low-density non-crystalline InGaZnO₄ (mass density 4.75 g/cm³), O atom (bonded to 1 In and 2 Ga at 1.85 to 2.12 Å), sample 4, generated by quenching, no defect introduced; r²SCAN with semicore states (remark: such values missed their lab check; a learned potential made the glass); ¹⁷O quadrupolar coupling constant C_Q 5.50 MHz
a free-standing (101) film of 7 cation layers cut from non-polar orthorhombic (Pbcn) ZrO2, indexed on a 5.0 × 5.6 × 5.2 Å cell, bare; r²SCAN+rVV10 (remark: not checked against measurements; the Pbcn crystal isn't quite a minimum); surface energy per unit area (mean of both faces) 1.7 J m-2; energy with respect to the bulk monoclinic (P21/c) phase 763.2 meV per cation; abs. face-to-face vacuum-level offset 0.60 eV
a-In–Ga–Zn–O with cation ratio In:Ga:Zn = 2:2:1, O atom (bonded to 1 Ga and 2 Zn; 3.85 Å from the defect) at interstitial H (charge +1; as a hydroxyl; nearest metals Zn at 2.3 Å, Zn at 2.5 Å, In at 2.7 Å, Ga at 2.9 Å and Ga at 3.0 Å); r²SCAN (remark: not checked against measurements; a learned potential made the glass; includes a lasting rearrangement of the glass; without the cell's charged background, about 0.2 eV higher per unit of positive charge; with the core hole its sign may differ); initial-state ΔBE(O 1s) vs. the O mean in the defect-free film -0.07 eV; initial-state O 1s core-level binding energy shift relative to the same atom in the defect-free structure 0.11 eV
wurtzite Al0.83Sc0.17N with Y on 16.7% of the cation sites, stress-free, one quasi-random Al32Sc8Y8N48 cell, uniform polarization reversal through the layered hexagonal structure; r²SCAN (remark: not checked against measurements); polarization switching barrier 158.6 meV per formula unit; ΔE between final and initial polarization states, E_final − E_initial, with dopants kept on their original sites -11.1 meV per formula unit
substitutional F at the O site in amorphous Ga₂O₃, fourfold oxygen site, Ga–O bonds of 1.86, 1.94, 2.05 and 2.08 Å before substitution, εF at the CBM, ½F₂ and ½O₂ as references; DD-PBE0 (remark: a learned potential made the glass; not checked against measurements; one site in one model; a lower form of another sort isn't counted); formation energy in charge state +1 0.95 eV
MnP-type NiSi (110) twin boundary with C in place of Si, solute coverage 1.47 atoms/nm²; r²SCAN + Landauer transport (remark: this method missed its lab check on pure metals' clean boundaries); excess specific resistance relative to the clean boundary 0.36 fΩ m²; resistance-area product 1.53 fΩ m²; electron reflection coefficient R (mean) 48.1 %; Landauer conductance per unit area 0.3143 ×10¹⁵ S/m²
a-SiO₂ slab with 4.1 surface OH per nm², bis(ethylcyclopentadienyl)ruthenium adsorbed on a full inhibitor layer of acetic acid (bound by AcOH + OH* → C2H3O2* + H2O; 3.4 per nm²), surface cell area 1.45 nm²; optB88-vdW//r²SCAN+rVV10 (remark: not checked against measurements; one patch of a glass that a learned potential made; the slab has a lower form); non-dissociative adsorption energy (negative if bound) -1.14 eV
decomposition of adsorbed CoO(acac) to adsorbed Co(acac) and an adsorbed O atom on Co(0001), acac: acetylacetonate; harmonic transition-state theory on rev-vdW-DF2 (remark: this method missed its lab check on barriers; the saddle has no imaginary mode on a rigid slab); log10 k_fwd (s⁻¹) at 200 °C 8.1; log10 k_fwd (s⁻¹) at 300 °C 8.8; log10 k_fwd (s⁻¹) at 400 °C 9.3; log10 kb (s⁻¹ per site, unit coverages) at 300 °C 9.7